DFT results

Ba6IrPt2 in R-3, La substituting for Ba, 1 in 24
functional: DFT-PBEsol
density of states within about 0.4 eV of the Fermi energy: 0.665 states/eV per atom

MgRuNiGa in F-43m, no. 216
functional: DFT (r2SCAN)
volume per atom: 13.2 Å^3/atom

Pd8Au in I4/mmm, (100) surface, 8.3 Å film
functional: HSEsol
computed band gap: 0.00 eV

titanite-type CaGe2O5 in C2/c, no. 15, substitutional rhenium on the calcium site, 25% Re substitution
functional: DFT-PBEsol
remark: doubtful: the moment doesn't fit the electron count, so bands are partly filled on this k-mesh
total spin moment ms of the cell: 3.37 μ_B
largest atomic spin magnetic moment: 1.856 μ_B

Li3CeSb2 (10-10) surface in P-3m1, no. 164, film 3.9 angstroms in thickness
functional: DFT-PBEsol
average nearest-neighbor distance: 2.801 Å
distance between the top and bottom atomic planes of the slab: 3.325 Å
minimum atomic pair distance r_min: 2.697 Å

Zr4AuGa in P4/mcc, neutral Zr vacancy, 24-atom cell
functional: DFT-PBEsol
density of states within about 0.4 eV of the Fermi energy: 1.113 states/eV per atom

ilmenite-type zinc metatitanate
functional: hybrid DFT (HSE06)
E_f: -2.54 eV/atom
observed: formation enthalpy -309.1 kcal/mol, or -2.681 eV/atom (298 K)

Rb2CaZn2S4 in C2/m, no. 12
functional: optPBE-vdW
computed maximum gap around the Fermi energy: 2.373 eV
computed ε(lowest unoccupied) − ε(highest occupied): 2.373 eV

V9Ir in C2/m, (100) surface, 12.0 Å film
functional: hybrid DFT (HSE06)
remark: doubtful: it includes the strain energy of another functional's geometry
specific surface energy: 3.48 J/m²

LaNb2Al4 in I4/mmm, no. 139
functional: PET-MAD-S 1.6 (machine-learned potential)
E_f: -0.44 eV/atom

Ti2W (010) surface in P21/m, no. 11, film 6.7 angstroms in thickness
functional: DFT-PBEsol
vacuum work function: 4.61 eV

SnGe2 (001) surface in I41/amd, no. 141, 13.5 Å thick hydrogen-passivated film
functional: DFT-PBEsol
EA: 4.27 eV

YScPt4Al2 in P-6m2, no. 187, neutral platinum vacancy (next to 3 Al, 4 Pt, 3 Sc and 1 Y), 32 atoms per supercell, pure elements as reference
functional: r²SCAN+SOC
remark: doubtful: it includes the strain energy of another functional's geometry
defect formation enthalpy ΔHf: 2.39 eV

Ti5Se4 in I4/m
functional: TM
density of states within about 0.4 eV of the Fermi energy: 0.773 states/eV per atom

MnAg3Se4 in I-42m, no. 121
functional: MACE-MPA-0 (machine-learned potential)
volume per atom: 26.2 Å^3/atom

cubic Laves phase ZrMo2, substitutional scandium on the zirconium site, 1 in every 8 substituted
functional: DFT (r2SCAN)
lattice parameter along the a axis: 7.594 Å
mean distance between the dopant and its 16 nearest neighbours: 3.182 Å
ΔV_atom/V_atom: -0.102 %

InSnCrF6 in P3, sheet, 2 layers
functional: rev-vdW-DF2
magnetization M: 0.33 Bohr magnetons per atom

MnRh5Se8 in I-4m2, no. 119, substitutional sulfur on the selenium site (next to 4 Rh), 1 in every 16 substituted
functional: PET-OMat-S (machine-learned potential)
substitution energy: -0.07 eV

Cd4HgSeTe4 (010) surface in Cm, no. 8, film 4.5 angstroms in thickness
functional: TM
IP: 5.39 eV

Y4Sb3Bi in Pm-3m, no. 221
functional: LAK
remark: doubtful: it includes the strain energy of another functional's geometry
E_f: -1.12 eV/atom

V8Mo3 in C2/m, no. 12
functional: DFT-PBEsol
volume per atom: 13.5 Å^3/atom

Sc6CuTeSe in P-6, no. 174
functional: HISS
volume per atom: 21.0 Å^3/atom

InVSe2 in P-6m2, no. 187, substitutional zinc on the indium site, 1 in every 9 substituted
functional: DFT (r2SCAN)
lattice parameter along the a axis: 3.327 Å
unit cell dimension c: 8.950 Å
mean distance between the dopant and its 8 nearest neighbours: 3.133 Å
ΔV_atom/V_atom: -1.413 %

TiVO4 in C2221, no. 20
functional: DFT-PBEsol
E_f: -2.74 eV/atom